Simulation summary

| crystal | symmetry | functional | V/N [Å³/atom] |
|---|---|---|---|
| trigonal Hf₂ZrNbS₈ | P-3m1, no. 164 | PBE+D3(BJ) | 20.8 |